First-principles data

Task: estimate the PET-MAD-S 1.6 (machine-learned potential) result for cubic Y$_3$ScCu$_4$ (Im$\bar{3}$m, #229).
Answer: bulk modulus 73 GPa

Task: estimate the r2SCAN+D3(BJ) result for rhombohedral NaTaO$_3$ (R$\bar{3}$, #148).
Answer: bulk modulus 94 GPa

Task: estimate the PET-MAD-S 1.6 (machine-learned potential) result for rhombohedral Sn$_2$GeSi (R3m, #160).
Answer: bulk modulus 54 GPa

Task: estimate the PET-MAD-S 1.6 (machine-learned potential) result for Pt3Ag2 (C2/m).
Answer: bulk modulus 151 GPa

Q: What does DFT-PBE give for orthorhombic Sc$_3$In$_2$N$_5$ (Immm, #71)?
A: The bulk modulus is 183 GPa.

Q: What does PET-OMat-S (machine-learned potential) give for cubic Li$_4$Ga$_4$Si$_3$Ge (P$\bar{4}$3m, #215)?
A: The bulk modulus is 64 GPa.

Q: What does PET-MAD-S 1.6 (machine-learned potential) give for luzonite-type InGa$_3$N$_4$?
A: The bulk modulus is 175 GPa.

Task: estimate the PET-MAD-S 1.6 (machine-learned potential) result for trigonal TaNbN (P31m, #157).
Answer: bulk modulus 229 GPa

Task: estimate the DFT-PBE result for cubic SnSi$_3$C$_4$ (P$\bar{4}$3m, #215).
Answer: bulk modulus 186 GPa

Q: What does DFT-PBEsol give for W6C5 (C2/m)?
A: The bulk modulus is 381 GPa.

Task: estimate the EAM (force field) result for WMo3Pt2Ag2 (Pm).
Answer: bulk modulus 142 GPa

Q: What does SevenNet-0 (machine-learned potential) give for trigonal Sn$_2$Ge$_3$Si$_3$ (P3m1, #156)?
A: The bulk modulus is 51 GPa.

Task: estimate the SevenNet-0 (machine-learned potential) result for monoclinic Na$_3$I$_2$Cl (C2/c, #15).
Answer: bulk modulus 16 GPa

Q: What does revPBE+U give for Sn2ZrTiO6 (R3m)?
A: The bulk modulus is 92 GPa.

Task: estimate the SevenNet-l3i5 (machine-learned potential) result for tetragonal Y$_2$NiPtSb$_2$ (P$\bar{4}$m2, #115).
Answer: bulk modulus 96 GPa

Task: estimate the MACE-MPA-0 (machine-learned potential) result for orthorhombic Ba$_2$SnPbZr$_4$O$_{12}$ (Amm2, #38).
Answer: bulk modulus 129 GPa